Formula & System & Method & Remark & Result \\
\hline
(20-23) twin boundary of TaN with the WC structure & - & PBEsol with spin–orbit coupling + Landauer transport & the same calculation in r2SCAN missed its lab check on pure metals' clean boundaries; a lower structure may exist; sensitive to the cell, as the crystal has few channels; may not be converged & RA product 258 fΩ m²; mean reflection coefficient for electrons 80.4 %; Landauer conductance divided by cross-sectional area 0.003113 ×10¹⁵ S/m² \\
asymmetric 61.9° grain boundary (1 -5 5)/(-7 -1 1) (Σ17) in bcc Ta & - & PBEsol + Landauer transport & the same calculation in r2SCAN missed its lab check; may depend on the cell's size; may not be converged & RA product 0.711 fΩ m²; mean electron reflectance with the (1 -5 5) grain as the incident side 55.3 %; mean electron reflectance with the (-7 -1 1) grain as the incident side 56.5 %; Landauer conductance divided by cross-sectional area 0.7861 ×10¹⁵ S/m² \\
junction between the nitrogen-terminated (111) face of rock-salt TaN and the (111) face of face-centered cubic rhodium & from bottom to top, interface supercell of 3:4 surface cells, strain no more than 0.1%, close-packed rows 30° off those of the crystal before & PBEsol + Landauer transport & the same calculation in r2SCAN missed its lab check on sharp joins of pure metals; an idealized interface; a layer is distorted or partly rebuilt & RA product 9.73 fΩ m²; mean electron reflection coefficient for incidence from the bottom TaN layer 94.2 %; ⟨R⟩ for electrons impinging from the top Rh lead 95.6 %; Landauer conductance divided by cross-sectional area 0.09754 ×10¹⁵ S/m² \\
bcc-Mo(001)/F/bcc-Mo(001) with an interfacial F areal density of 6.7 nm⁻² & bottom-up layer sequence, 0° between close-packed rows & LAK + Landauer transport & the same calculation in r2SCAN missed its lab check on sharp joins of pure metals; an idealized interface & RA product 1.29 fΩ m²; mean reflection coefficient for electrons 60.8 %; Landauer conductance divided by cross-sectional area 0.4729 ×10¹⁵ S/m² \\